Calculations on an O atom (neighbours Zn at 1.89 Å (which has 3 O), Zn at 1.98 Å (4 O), Zn at 2.00 Å (4 O), Zn at 2.00 Å (4 O)) in amorphous InGaZnO4 (defect-free, quenched sample 1, 1 eV broadening, energy scale calibrated to ZnO's measured peak) with r²SCAN with half a core hole (remark: such values missed their lab check; a learned potential made the glass) yield an onset of the O K-edge absorption (where the cross-section reaches 0.25 Mb) of 531.77 eV, a centroid of the O K-edge absorption (over 528 to 548 eV) of 539.05 eV, a peak energy of the O K-edge absorption (1st of 2 peaks) of 537.8 eV and a peak energy of the O K-edge absorption (2nd of 2 peaks) of 544.9 eV.